DFT results

Au2InSn [Pmmn] was studied in PBEsol (remark: without LO-TO splitting), where its highest phonon wavenumber at q = 0 (without LO–TO splitting) equals 175 1/cm. Neutral lithium at an interstitial site in RbScCr2O8 [C2/m] (36-atom cell) was studied in PBEsol (remark: doubtful: the moment doesn't fit the electron count, so bands are partly filled on this k-mesh), where its net magnetic moment of the simulation cell (spin only) equals 0.813 μ_B and its largest atomic spin magnetic moment equals 0.365 μ_B. Substitutional iron on the zinc site in Zn2SiO4 (zinc orthosilicate) [I-42d] (1 in 12) was studied in r2SCAN+rVV10 (remark: doubtful), where its theoretical widest DOS gap near the Fermi level EF equals 2.013 eV. As measured, undoped Zn2SiO4 (willemite, R-3) has a band gap of 5.4 eV. The (001) surface of AgS2 [Pa-3] (12.2 Å film) was studied in BEEF-vdW, where its work function φ equals 5.46 eV. A neutral oxygen-site vacancy (4-fold site) in CdZnGeO4 [Cmcm] (28-atom cell, from the pure elements) was studied in r2SCAN, where its defect formation enthalpy ΔHf equals 3.87 eV. A neutral titanium antisite on the magnesium site in MgAg2TiSe4 [I-4] (32-atom cell, from the pure elements) was studied in PBEsol, where its defect formation enthalpy ΔHf equals 1.27 eV. Within PBEsol, W6Ag(10-11) [R-3] (7.8 Å film) is found to have a surface energy of 3.34 J m⁻². Cd4HgS2Se3(11-20) [R3m] (8.5 Å film) was studied in HSE06, where its theoretical Eg^dir equals 2.109 eV.